Calculated properties

| Crystal | Symmetry | Case | Method | Cell volume per atom [A^3/atom] |
|---|---|---|---|---|
| ordered Cd$_{0.5}$Hg$_{0.5}$Se$_{0.5}$Te$_{0.5}$ | R3m | +3% biaxial strain in the (0001) plane | HSE06 | 33.4 |
| Ca$_3$AtI$_5$ | R3 | - | HSE06+D3 | 42.7 |